First-principles data

* MnF3 (space group C2/c, no. 15), start: HSE06: DFT (HSE06) E_g (HSE06 starting point for G₀W₀) 2.55 eV
* Cu2MnSnO4 (space group P2/m), start: HSE06: DFT (HSE06) E_g (HSE06 starting point for G₀W₀) 1.60 eV
* AgCO2F2 (space group P2_1/c, no. 14), start: HSE06: DFT (HSE06) E_g (HSE06 starting point for G₀W₀) 2.79 eV
* VScFe2O6 (space group R3, no. 146), start: HSE06: DFT (HSE06) E_g (HSE06 starting point for G₀W₀) 1.99 eV
* NiCdO2 (space group R-3m, no. 166), start: HSE06: DFT (HSE06) E_g (HSE06 starting point for G₀W₀) 1.82 eV
* beta-Co2As2O7 (space group C2/m): DFT (HSE06) E_g (HSE06 starting point for G₀W₀) 3.82 eV